{"formula": "Al2PAs", "sg": "#160", "case": "neutral As-site vacancy (site 4 of 4), simulation box of 48 atoms", "xc": "TPSS", "total magnetic moment per cell [Bohr magnetons]": 0.996, "highest spin moment of any atom [Bohr magnetons]": 0.074}
{"formula": "(110) MnFeCoPd surface", "sg": "#99", "case": "film thickness 7.7 Å", "xc": "GAM", "calculated Eg [eV]": 0.00}
{"formula": "Cd2Hg3Se2Te3", "sg": "#8", "case": "neutral Se on the Te site (next to 1 Cd and 3 Hg), vs. pure elements, 30 atoms/cell", "xc": "PBEsol", "defect formation enthalpy ΔHf [eV]": -0.21}
{"formula": "VAlO3", "sg": "P21/m", "case": "(010) surface, 12.2 Å film", "xc": "HSE06", "remark": "not the ground state", "γ_surf [J m⁻²]": 1.48}
{"formula": "GaAl2P2As", "sg": "#8", "xc": "r²SCAN+rVV10", "calculated largest spacing between adjacent energy levels near the Fermi level [eV]": 1.765, "calculated energy separation between the highest filled and lowest empty states [eV]": 1.765}
{"formula": "(100) Ba2MgS2I2 surface", "sg": "#139", "case": "film thickness 12.4 Å", "xc": "HSE06", "γ_surf [J m⁻²]": 0.41}
{"formula": "Na4UO5", "sg": "#87", "xc": "HSE06", "calculated Eg [eV]": 4.20}
{"formula": "(10-11) Ir4Rh surface", "sg": "#166", "case": "film thickness 7.0 Å", "xc": "r²SCAN", "average DOS within approximately ±0.2 eV of the Fermi level [states/eV per atom]": 1.259}
{"formula": "CoPt4", "sg": "I4/m", "case": "(110) surface, 4.3 Å film", "xc": "PBEsol+DMFT", "largest long-lived d-shell local moment in the paramagnetic state [Bohr magnetons]": 1.680, "largest unscreened (instantaneous) d-shell local moment [Bohr magnetons]": 1.949, "quasiparticle mass enhancement": 3.094}
{"formula": "Ti6NO2", "sg": "P-31m", "case": "neutral O vacancy, 27-atom cell", "xc": "SCAN+rVV10", "average DOS within approximately ±0.4 eV of the Fermi level [states/eV per atom]": 0.629}
{"formula": "Ti3V2N4", "sg": "C2/m", "xc": "PBEsol", "enthalpy of formation [eV per atom]": -1.63}
{"formula": "HfTe", "sg": "P-6m2", "xc": "LDA", "remark": "doubtful: it includes the strain energy of another functional's geometry", "enthalpy of formation [eV per atom]": -0.69}
{"formula": "Hf4SSe4Te3", "sg": "#1", "case": "Zr-on-Hf substitution (next to 2 Se and 4 Te), 1 out of 8", "xc": "LDA", "average DOS within approximately ±0.4 eV of the Fermi level [states/eV per atom]": 0.204}
{"formula": "TaNi2Al", "sg": "Fm-3m", "case": "(110) surface, 10.5 Å film", "xc": "MGGAC", "electron work function [eV]": 4.59}
{"formula": "hafnium trisulfide", "sg": "#11", "case": "Mg-on-Hf substitution, 12.5% Mg substitution", "xc": "rVV10", "remark": "doubtful: the cells may be in different spin or electronic states, so their differences needn't come from the stated change", "total magnetic moment per cell [Bohr magnetons]": 2, "highest spin moment of any atom [Bohr magnetons]": 0.254}
{"formula": "TaAu4", "sg": "I4/mmm", "xc": "HSEsol", "volume per atom [Å^3/atom]": 17.0}
{"formula": "(010) ScPd6Ga2 surface", "sg": "#12", "case": "film thickness 4.5 Å", "xc": "HSE06", "electron work function [eV]": 4.42}
{"formula": "TaAu5", "sg": "#38", "case": "Zr-on-Ta substitution, 1 out of 6", "xc": "r²SCAN+SOC", "average DOS within approximately ±0.4 eV of the Fermi level [states/eV per atom]": 0.492}
{"formula": "Pt2In3", "sg": "#164", "case": "Fe-on-In substitution (6-fold site), 1 out of 18", "xc": "PBEsol", "a-axis length [angstrom]": 4.519, "lattice parameter c [angstrom]": 5.532, "mean dopant–neighbour distance over the 6 closest atoms [angstrom]": 2.659, "change in cell volume per atom [%]": -1.266}
{"formula": "MgPb2S2Se", "sg": "#164", "xc": "HSE06", "calculated direct band gap [eV]": 1.324, "harmonic mean of the directional hole effective masses [m₀]": 0.248}
{"formula": "NbMoRuC", "sg": "#187", "case": "Ta-on-Nb substitution, 1 out of 8", "xc": "LDA", "remark": "doubtful: it includes the strain energy of another functional's geometry", "substitution energy [eV]": -0.24}
{"formula": "Cs4KAu5", "sg": "P4/mmm", "case": "(110) surface, 5.9 Å film", "xc": "r²SCAN", "calculated Eg [eV]": 1.49}
{"formula": "NbVMo3", "sg": "#15", "case": "Ti-on-Mo substitution (next to 7 Mo, 6 Nb and 1 V), 1 out of 18", "xc": "HSE06", "average DOS within approximately ±0.4 eV of the Fermi level [states/eV per atom]": 0.589}
{"formula": "PdIn", "sg": "#221", "case": "Lu-on-In substitution, 1 out of 16", "xc": "r²SCAN+SOC", "remark": "doubtful: it includes the strain energy of another functional's geometry", "substitution energy [eV]": -1.26}
{"formula": "rock-salt barium oxide", "case": "As-on-O substitution, 1 out of 16", "xc": "DD-RSH-CAM", "calculated largest spacing between adjacent energy levels near the Fermi level [eV]": 2.335, "calculated energy separation between the highest filled and lowest empty states [eV]": 0.000, "total magnetic moment per cell [Bohr magnetons]": 1, "highest spin moment of any atom [Bohr magnetons]": 0.388, "measured": "undoped BaO (Fm-3m): band gap = 4.2 eV (single crystal)"}
{"formula": "(100) TiTa2NbC4 surface", "sg": "#119", "case": "film thickness 6.6 Å", "xc": "rev-vdW-DF2", "average DOS within approximately ±0.2 eV of the Fermi level [states/eV per atom]": 0.323}
{"formula": "(111) fluorite-type uranium dinitride surface", "case": "film thickness 9.0 Å", "xc": "LDA (VWN)+SOC", "calculated direct band gap [eV]": 0.767}
{"formula": "Zr2InGa2", "sg": "#127", "case": "Si-on-Ga substitution, 12.5% Si substitution", "xc": "SOGGA11", "average DOS within approximately ±0.4 eV of the Fermi level [states/eV per atom]": 0.605}
{"formula": "Pd4Au3In2", "sg": "#12", "xc": "SevenNet-l3i5 (machine-learned potential)", "G_VRH [GPa]": 25.15, "VRH Young's modulus [GPa]": 71.01, "νH": 0.412, "polycrystalline longitudinal sound velocity [km/s]": 3.561, "transverse wave speed cT in a polycrystalline solid [km/s]": 1.380, "elastic Debye temperature θD [K]": 179.7}
{"formula": "(11-20) dizirconium carbide surface", "sg": "#166", "case": "film thickness 6.6 Å", "xc": "LDA", "average DOS within approximately ±0.2 eV of the Fermi level [states/eV per atom]": 1.069}
{"formula": "Na2H6PtO6", "sg": "P-3", "xc": "rVV10", "calculated direct band gap [eV]": 2.424}
{"formula": "TaRh", "sg": "Pmma", "case": "(100) surface, 13.6 Å film", "xc": "PBEsol+SOC", "average DOS within approximately ±0.2 eV of the Fermi level [states/eV per atom]": 0.657}